- orthorhombic CsPbClF2 (space group Amm2): PBEsol net magnetization 0.00 μB/atom
- tetragonal CsNbMoO6 (space group P41): r2SCAN electronic contribution to the dielectric constant 4.63, wavenumber of the lowest optical phonon at the Γ point 32 1/cm, highest phonon frequency at Γ with the non-analytical term correction 929 1/cm, average frequency of the IR-active modes 50 1/cm
- Y2SiS (space group I41/amd): r2SCAN formation energy per atom -1.62 eV/atom
- orthorhombic Ba3CaSb2 (space group Immm): r2SCAN+rVV10 ρ 4.78 g/cm3, cohesive energy 3.50 eV/atom, DOS at the Fermi level 0.37 per eV per atom
- C15 HfZn2 (space group Fd-3m): r2SCAN ρ 10.64 g/cm3, ΔE vs. competing phases -42 meV atom⁻¹, cohesive energy 3.41 eV/atom, DOS at the Fermi level 0.43 per eV per atom
- MgAl2SiO6 (space group R3): time-dependent LDA energy of the dominant peak in the electron energy-loss spectrum from time-dependent DFT 24.8 eV
- rhombohedral CaGaAsF (space group R-3m): r2SCAN net magnetization 0.00 μB/atom
- tetragonal Cs2ZnTiSe4 (space group I-4): r2SCAN+rVV10 formation energy per atom -1.27 eV/atom